Simulation summary

the aqueous equilibrium [MoO2(PO4)(OH)(H2O)]²⁻ + H3PO4 ⇌ [MoO2(HPO4)(H2PO4)(OH)(H2O)]²⁻, ligand, in any protonation state: phosphate; DLPNO-CCSD(T)/CBS//B3LYP-D4 plus ωB97M-V/SMD solvation with no outer waters (remark: not checked against measurements, and ωB97M-V/SMD's mean absolute error on binding constants is 8.1 log units); log_10 K (25 °C) 7.2
[VF5(OH)]⁻ + HF = [VF6]⁻ + H2O (aqueous); r²SCAN-D4/SMD//B3LYP-D4 with no outer waters (remark: not checked against measurements, and ωB97M-V/SMD's mean absolute error on binding constants is 8.1 log units); log_10 K (25 °C) 5.2
the aqueous equilibrium [TiO2Cl(OH)]²⁻ + Cl⁻ + H⁺ ⇌ [TiOCl2(OH)2]²⁻; r²SCAN-D4/SMD//B3LYP-D4 with no outer waters and a literature proton hydration energy (remark: not checked against measurements, and ωB97M-V/SMD's mean absolute error on binding constants is 8.1 log units); log_10 K (25 °C) 17.5
the aqueous equilibrium [MoO3(C2H4NO2)(OH)]²⁻ + C2H5NO2 ⇌ [MoO3(C2H4NO2)2]²⁻ + H2O, ligand, in any protonation state: glycinate; ωB97M-V/SMD//B3LYP-D4 with 12 explicit outer waters plus a DLPNO-CCSD(T) correction found without them (remark: not checked against measurements, and ωB97M-V/SMD's mean absolute error on binding constants is 1.8 log units); log_10 K (25 °C) 7.8
[Ti(OH)4(H2O)2](aq) + HNO2 ⇌ [Ti(NO2)(OH)3(H2O)](aq) + 2 H2O, ligand, in any protonation state: nitrite; ωB97M-V/SMD//B3LYP-D4 with 12 explicit outer waters (remark: not checked against measurements, and ωB97M-V/SMD's mean absolute error on binding constants is 1.8 log units); log_10 K (25 °C) 5.4; standard Gibbs free energy of reaction at 25 °C -31.0 kJ/mol
the aqueous equilibrium [MoO3(OH)]⁻ + C4H6O6 ⇌ [MoO2(C4H4O6)(OH)(H2O)]⁻, ligand, in any protonation state: L-tartrate; ωB97M-V/SMD//B3LYP-D4 with 12 explicit outer waters plus a DLPNO-CCSD(T) correction found without them (remark: not checked against measurements, and ωB97M-V/SMD's mean absolute error on binding constants is 1.8 log units); log_10 K (25 °C) 2.6
reaction [RuO2F2(H2O)] + HF ⇌ [RuOF3(OH)(H2O)] in aqueous solution; LC-ωPBE-D3(BJ)/SMD//B3LYP-D4 with no outer waters (remark: not checked against measurements, and ωB97M-V/SMD's mean absolute error on binding constants is 8.1 log units); log_10 K (25 °C) -8.5
the aqueous equilibrium [Si(OH)4] + C2H4O2 ⇌ [Si(C2H3O2)(OH)3] + H2O, ligand, in any protonation state: acetate; PBE0-D3(BJ)/SMD//B3LYP-D4 with 12 explicit outer waters (remark: not checked against measurements, and ωB97M-V/SMD's mean absolute error on binding constants is 1.8 log units); log_10 K (25 °C) -3.2